Calculated properties

crystal  symmetry  functional  remark  energy of formation [eV/atom]  expt.
orthorhombic titanium sulfide TiS  No. 63  PBE  -  -1.4  TiS (hexagonal, P63/mmc): formation enthalpy = -269 kJ/mol (298 K)
trigonal yttrium indium gallium oxide Y2InGaO6  No. 164  MACE-MPA-0 (machine-learned potential)  -  -2.5  -
TiTaSi2  Immm  r2SCAN  doubtful: it includes the strain energy of another functional's geometry  -0.4  -
ReSTe  P-6m2  LDA  doubtful: it includes the strain energy of another functional's geometry  -0.1  -
monoclinic Mg2Sn2S3Se  No. 6  PBEsol  -  -0.9  -
hexagonal Sc-Zr-Al compound Sc2Zr2Al3  No. 191  PBEsol  -  -0.4  -
orthorhombic ordered Cd0.75Zn0.25F2  No. 65  PBE  doubtful: it includes the strain energy of another functional's geometry  -2.2  -
monoclinic TiPt3SSe7  No. 6  optB88-vdW  doubtful: it includes the strain energy of another functional's geometry  -0.5  -